DFT results

formula	symmetry	case	theory	result
ZrRuAl	P-62m	-	GGA-PBEsol	average DOS within approximately ±0.2 eV of the Fermi level 0.751 states/eV per atom; G<sub>VRH</sub> 56.87 GPa; E<sub>VRH</sub> 152.9 GPa; elastic stiffness constant C<sub>11</sub> 239.6 GPa; elastic stiffness constant C<sub>12</sub> 146.1 GPa; elastic stiffness constant C<sub>13</sub> 126.8 GPa
TiCoP	Pnma	(001) surface, 13.5 Å film	HSE06	average DOS within approximately ±0.2 eV of the Fermi level 0.286 states/eV per atom